DFT results

Si₇C in Pmm2, constrained to the Ge₇C lattice | HSEsol | calculated band-gap energy 0.42 eV
TaNb₅P₆ in Amm2 | r2SCAN | formation energy -1.08 eV per atom